{"compound": "TlIn(BO3)2", "space_group": "R-3", "method": "r2SCAN+rVV10", "electron effective mass m* [m_0]": 0.48}
{"compound": "YNi4B", "space_group": "P6/mmm", "system": "(11-22) surface, no spin", "method": "r2SCAN", "γ_surf [J/m²]": 2.11}
{"compound": "Ba2ZrNbO6", "space_group": "P-3", "method": "HSE06", "theoretical electronic band gap [eV]": 1.58}
{"compound": "(110) L21 Pd2MnIn surface", "method": "RPBE", "remark": "on (110), nearest to Mn", "final-state energy E_FS for CO2 dissociation (adjacent fragments, RPBE) [eV]": 0.85}